DFT results

## WCaAs₃ in C2/m, no. 12
r2SCAN results
mean distance between the calcium site and the 13 closest atoms: 3.341 Å